First-principles data

Q: What does HISS give for missing O atom near the interface of amorphous Al2O3 with amorphous In3GaZn2O8 (in the amorphous In3GaZn2O8, 6.7 Å away from interface 2) (remark: one site in one model; one charge is only metastable; the glass itself may hold the carrier; the defect moves or rebonds away from this site; a lower structure may be missing; the same calculation in HSE06 missed its lab check)?
A: The (+2/0) charge transition level above the a-In3GaZn2O8 VBM is 3.55 eV.

Task: estimate the HSE06 result for defect complex of an oxygen vacancy and an added nitrogen atom near the a-HfO2/a-In3GaZn2O8 heterointerface (in the amorphous In3GaZn2O8, 2.9 Å away from interface 1) (remark: one site in one model; the glass itself may hold the carrier; includes a wider rearrangement of the stack; this method missed its lab check).
Answer: (+3/+2) charge transition level above the a-In3GaZn2O8 VBM 1.32 eV